Simulation summary

| Compound | Case | Method | Remark | ΔE_rxn (species adsorbed separately) [eV] |
|---|---|---|---|---|
| dissociation of adsorbed CH₃CH₂I into adsorbed CH₂CH₂I and H on F-precovered Ir(111) (11.6 F atoms per nm²) | 1.03 nm² surface supercell | optB88-vdW//rev-vdW-DF2 | not checked against measurements | 0.09 |